Simulation summary

formula	system	functional	remark	quadrupole coupling C_Q of ⁷¹Ga [MHz]	field-gradient asymmetry η
underdense amorphous InGaZnO4 of density 4.75 g/cm³	Ga atom (bonded to 4 O at 1.78 to 1.86 Å), defect-free quenched configuration #1	r²SCAN	such values missed their lab check; a learned potential made the glass; the sign means little, as η is near 1	-13.5	0.90